Crystal	Space group	System	lab value	Functional	Enthalpy of formation [eV/atom]
Ca₃PCl₃	Pm3̄m, cubic	-	-	r²SCAN	-2.32
YPdIn	Pnma, orthorhombic	-	-	GGA-PBE	-0.80
Fe₇As	C2/m, monoclinic	-	-	r²SCAN	-0.04
Mn₃O₂(PO₄)₂	P1̄, triclinic	-	-	r²SCAN+U	-2.17
NbRhP	Pnma, orthorhombic	-	-	r²SCAN	-0.97
Zr₆Rh₂Pt	I422, tetragonal	-	-	r²SCAN	-0.67
UO	R-3m	no spin	-	r²SCAN	-2.24
LiBO₂ (lithium metaborate)	Pca2₁, orthorhombic	-	LiBO2 (P21/c): formation enthalpy -1019.2 kJ/mol (298.15 K)	r²SCAN	-2.56
Cs₂SrF₄	I4/mmm, tetragonal	-	-	r²SCAN0	-3.48
Ti₂B₅	C2/m, monoclinic	-	-	GGA-PBE	-0.87
GdPd₇B₂	C222, orthorhombic	-	-	r²SCAN	-0.40
KNb₂F₆	Cc, monoclinic	-	-	r²SCAN	-2.92
U₂O₃Cl₄	C2/m, monoclinic	-	-	r²SCAN+rVV10	-2.72
FeTa₄Te₄	Cccm, orthorhombic	-	-	r²SCAN+rVV10	-0.37
NaCu₄S₄	R3̄m, rhombohedral	-	-	r²SCAN	-0.47
Th₃U₂Pd₂Pt₁₃	C2/m, monoclinic	-	-	r²SCAN+rVV10	-1.01
NaTl₃S₄	I422, tetragonal	-	-	r²SCAN	-0.48
AgIO₄ (silver(I) periodate)	I4̄2m, tetragonal	-	-	r²SCAN+rVV10	-0.12
Y₂CoAg	Fm3̄m, cubic	-	-	GGA-PBE	-0.19
P₂TeO₄F₆	Fdd2, orthorhombic	-	-	r²SCAN	-2.34
NiV₂Br₆	Pnnm, orthorhombic	-	-	r²SCAN+rVV10	-1.02
LiAg₃Te₂	P2₁, monoclinic	-	-	GGA-PBE	-0.29
Ti₂TcGa	P4/mmm, tetragonal	-	-	r²SCAN	-0.58
SrPbFe₂O₅	P4/mmm, tetragonal	-	-	r²SCAN	-1.87